Simulation summary

| compound | system | method | remark | O 1s binding energy relative to the average for oxygen in the defect-free film [eV] |
|---|---|---|---|---|
| InGaZnO4 in the amorphous phase | O atom (of a hydroxyl; neighbours Zn at 1.99 Å (which has 4 O), Zn at 2.00 Å (4 O), In at 2.32 Å (4 O); H at 0.972 Å; 0.97 Å from the defect) at interstitial H (charge -1; as a hydroxyl; nearest metals Zn at 2.3 Å, Zn at 2.5 Å, Zn at 2.6 Å, In at 2.7 Å and Ga at 3.3 Å) | LAK ΔSCF on r2SCAN geometries | a learned potential made the glass; it may ionize in a larger cell; metals trap two of the electrons, and in HSE06 such forms are almost never as stable as charge +1; without the cell's charged background, about 0.2 eV higher per unit of positive charge | 1.08 |